DFT results

LDA run on trigonal HgCu2 (space group P-3m1) (remark: doubtful) finished: average band velocity magnitude at EF = 9.881 10⁵ m/s
GGA-PBEsol run on rhombohedral NaTiNBr (space group R3m), under biaxial strain of +2% in the (11-20) plane, other dimensions fixed finished: average band velocity magnitude at EF = 1.753 10⁵ m/s, maximum site-projected spin moment = 0.745 μB, energy difference ΔE with respect to the unstrained lattice = 5.996 meV per atom, mean biaxial stress (tension positive) = 3.098 GPa
LDA run on hexagonal Be3Ga (space group P-6m2) (remark: doubtful) finished: average band velocity magnitude at EF = 12.57 10⁵ m/s
GGA-PBEsol run on cubic In3Bi (space group Fm-3m) (remark: doubtful) finished: average band velocity magnitude at EF = 9.654 10⁵ m/s
r²SCAN run on β-PdCu finished: average band velocity magnitude at EF = 4.368 10⁵ m/s
LDA run on GaSb (space group P4/mmm) (remark: doubtful) finished: average band velocity magnitude at EF = 10.69 10⁵ m/s
LDA run on cubic BiSe (space group Fm-3m) (remark: doubtful) finished: average band velocity magnitude at EF = 9.996 10⁵ m/s
WC run on cubic LuTl3 (space group Pm-3m) finished: average band velocity magnitude at EF = 7.561 10⁵ m/s
LDA run on simple cubic Sb finished: average band velocity magnitude at EF = 16.21 10⁵ m/s
PBE+D3(BJ) run on trigonal AuBSe2 (space group P3m1), -4.5% biaxial strain parallel to (0001) (remark: doubtful) finished: average band velocity magnitude at EF = 10.64 10⁵ m/s
r²SCAN run on cubic Bi (space group Fm-3m) finished: average band velocity magnitude at EF = 12.80 10⁵ m/s
GGA-PBEsol run on AuCu3-type YTl3 (space group Pm-3m) finished: average band velocity magnitude at EF = 7.315 10⁵ m/s, VRH shear modulus G = 20.83 GPa, polycrystalline Young's modulus (Hill) = 55.90 GPa, second-order elastic constant C11 = 80.22 GPa, second-order elastic constant C12 = 48.27 GPa, second-order elastic constant C44 = 24.88 GPa